crystal  space group  system  theory  lowest zone-centre optic mode frequency (negative when imaginary) [cm⁻¹]  relative permittivity ε_r (electronic contribution, averaged over directions)  long-wavelength index of refraction (isotropic average)
orthorhombic O4 Si1 Sn1  Cmmm  +2% biaxial strain in the (001) plane  PBEsol  146.9  4.170  2.042